Ta migration by the vacancy mechanism in rock-salt ZrN (Fm-3m) (path: the lowest for long-range travel, on Zr's site, paired with a vacancy of Zr) was studied in RPBE (remark: a rival form or path lies close; not checked against measurements), where its lowest principal value of the elastic dipole difference, saddle point minus orientation-averaged ground state (positive = expansive) equals 6.9 eV, its ΔP2 (ΔP1 ≤ ΔP2 ≤ ΔP3), principal values of the saddle-point elastic dipole minus the orientation-averaged ground-state dipole, positive = expansive equals 9.9 eV and its largest principal value of the saddle-point elastic dipole tensor relative to the orientationally averaged ground-state dipole tensor (positive for lattice expansion) equals 27.3 eV. Within HSE06, Ca and Ta co-doped wurtzite AlN (33.3% and 16.7% of cation sites, respectively) (stress-free, one quasi-random Al24Ca16Ta8N48 cell) is found to have an ε⊥(0) relative to c at fixed strain of 12.12 and a static dielectric constant along c at fixed strain of 13.00.